{"compound": "K2Ni2O3", "space_group": "P43212", "method": "PBE+U", "largest spin moment on one atom [μB]": 1.730}
{"compound": "rhombohedral CrZn3O6", "space_group": "No. 146", "method": "DFT-PBEsol", "formation energy [eV/atom]": -1.5}
{"compound": "AgCu3Al3", "space_group": "R3m", "method": "MACE-MPA-0 (machine-learned potential)", "shear modulus (Hill average) [GPa]": 34.44, "Young's modulus (Hill average) [GPa]": 92.84, "elastic constant C11 [GPa]": 140.3, "elastic constant C12 [GPa]": 83.83, "elastic constant C13 [GPa]": 73.27, "elastic constant C33 [GPa]": 176.0}
{"compound": "hexagonal IrPu2", "space_group": "No. 189", "method": "PBEsol+SOC", "density of states within about 0.2 eV of the Fermi level [states/eV per atom]": 3.474, "largest spin moment on one atom [μB]": 4.850, "largest orbital moment on one atom, in size [μB]": 2.328}
{"compound": "trigonal CrRbS2O8", "space_group": "No. 147", "method": "DFT (r2SCAN)", "volume [Å³/atom]": 14}
{"compound": "orthorhombic Cu2Ge", "space_group": "No. 62", "method": "DFT (r2SCAN)", "formation energy [eV/atom]": 0.1}
{"compound": "trigonal Pt3ZrSe5Te3", "space_group": "No. 156", "system": "[11-20]–[1-100] shear strain: +0.75%", "method": "r2SCAN+rVV10", "density of states within about 0.4 eV of the Fermi level [states/eV per atom]": 0.294, "energy relative to the unstrained cell [meV/atom]": 0.193, "shear stress [GPa]": 0.360}
{"compound": "cubic PbSnCr6", "space_group": "No. 200", "method": "DFT-PBEsol", "density of states within about 0.2 eV of the Fermi level [states/eV per atom]": 0.952}
{"compound": "C4Cl4S3", "space_group": "P-1", "system": "at 1 GPa", "method": "EV93", "electron effective mass [m_e]": 2.10}
{"compound": "trigonal CuRh2Ti3", "space_group": "No. 164", "method": "MACE-MPA-0 (machine-learned potential)", "lowest optical phonon at the zone centre (negative if imaginary) [cm⁻¹]": -57.34}
{"compound": "orthorhombic ordered Sr1.5Ca1.5Zn", "space_group": "No. 25", "method": "DFT-PBEsol", "density of states within about 0.4 eV of the Fermi level [states/eV per atom]": 0.971, "energy relative to the Pmma order [meV/atom]": -0.187}
{"compound": "tetragonal Fe2Ba2OSe2H2", "space_group": "No. 139", "method": "DFT (r2SCAN)", "density [g/cm³]": 5.474, "mean distance to the nearest neighbour [Å]": 2.467, "lattice constant a [Å]": 4.172, "lattice constant c [Å]": 19.60, "mean distance from the H site to its 8 nearest neighbours [Å]": 2.788}